[mBEEF] aluminium arsenide: theoretical largest energy gap near the Fermi level = 2.031 eV, theoretical gap between the highest occupied and lowest unoccupied levels = 2.031 eV [observed: band gap 2.16 eV (298 K)]
[LDA (VWN)] Ta2MnRu (P4/mmm), (110) face, 4.3 Å film: N(E) within ~0.2 eV of E_F = 0.940 states/eV per atom, largest local spin magnetic moment μ_spin = 0.000 μB
[r²SCAN] Ga2SSe2 (Imm2), neutral Ga-site vacancy, 45-atom cell: total magnetic moment per cell = 1 μB, largest local spin magnetic moment μ_spin = 0.328 μB
[r2SCAN+rVV10] CoCu7 (P2/m), Fe dopant on a Cu site (site 4 of 5), 1 in 28 (remark: doubtful: it includes the strain energy of another functional's geometry): substitution energy E_sub = 0.19 eV
[PET-OMat-S (machine-learned potential)] Zr2FePd (P4/mmm) (remark: doubtful: it relaxed to a cell whose proportions differ from the given one's by over 8%): C44 = 26.11 GPa, ν (Hill average) = 0.406, polycrystalline longitudinal elastic wave velocity v_l = 4.402 km s⁻¹, shear sound speed (polycrystalline) = 1.749 km s⁻¹, elastic Debye temperature θ_D = 228.0 K
[SOGGA] κ-Co3AlC, Si dopant on an Al site, 12.5% Si: N(E) within ~0.4 eV of E_F = 0.726 states/eV per atom
[PBEsol+U] Sr2MnWO6 (P21/c) (remark: not the ground state): theoretical largest energy gap near the Fermi level = 1.458 eV, theoretical gap between the highest occupied and lowest unoccupied levels = 1.458 eV
[r²SCAN] rock-salt GaN (Fm-3m), Ta substituting for Ga, 1 in 27: substitution energy E_sub = -0.03 eV